DFT results

Na$_3$CoO$_2$ (space group P4$_2$/mnm), at 300 K | r²SCAN | cubic anharmonicity of the forces at classical thermal amplitudes as a percentage of the harmonic term: 25 | percentage of the inverse lifetime of heat-carrying phonons due to four-phonon collisions: 13 | Wigner coherence term as a percentage of total κ$_L$: 21
BaGaSb (space group P3m1), at 600 K | r2SCAN+rVV10 | cubic anharmonicity of the forces at classical thermal amplitudes as a percentage of the harmonic term: 27 | percentage of the inverse lifetime of heat-carrying phonons due to four-phonon collisions: 15 | Wigner coherence term as a percentage of total κ$_L$: 4
Y$_2$CoGeO$_6$ (space group P2$_1$/c), at 600 K | r2SCAN+U | cubic anharmonicity of the forces at classical thermal amplitudes as a percentage of the harmonic term: 19 | percentage of the inverse lifetime of heat-carrying phonons due to four-phonon collisions: 10 | Wigner coherence term as a percentage of total κ$_L$: 23
ZnMn$_2$F$_6$ (space group P4$_2$/mnm), at 300 K | r2SCAN+U | cubic anharmonicity of the forces at classical thermal amplitudes as a percentage of the harmonic term: 23 | percentage of the inverse lifetime of heat-carrying phonons due to four-phonon collisions: 14 | Wigner coherence term as a percentage of total κ$_L$: 13